Simulation summary

* CoPd3As2 in P-62m, (10-11) surface, no spin: r2SCAN meta-GGA WF 4.81 eV
* Ta4CrSi3 in I4/mcm, no. 140, (103) face: r2SCAN meta-GGA WF 4.24 eV
* CoSi in P21/c, no. 14, (10-1) face, no spin: r2SCAN meta-GGA WF 4.67 eV; vs expt.: CoSi (P213): work function 4.87 eV (polycrystal)
* MnCoAl2 in I4/mmm, no. 139, (112) face: r2SCAN meta-GGA WF 4.62 eV
* Lu2Ta3ReRu9Sn5 in I-4m2, (100) surface: r2SCAN meta-GGA WF 4.30 eV
* WGe2 in Pnma, no. 62, (102) face: r2SCAN meta-GGA WF 4.50 eV
* YMn3B2 in P6/mmm, no. 191, (10-11) face: r2SCAN meta-GGA WF 3.96 eV
* CrRu4Ga2Al in I4/mmm, no. 139, (116) face: r2SCAN meta-GGA WF 4.64 eV
* BaB6O in P4/mmm, no. 123, (001) face: r2SCAN meta-GGA WF 3.37 eV
* B2 MgAu, (110) face: r2SCAN meta-GGA WF 4.10 eV
* LuYCo2C2 in P42/mcm, no. 132, (111) face: r2SCAN meta-GGA WF 3.07 eV
* Mn2Te3 in P-31c, no. 163, (0001) face: r2SCAN meta-GGA WF 4.48 eV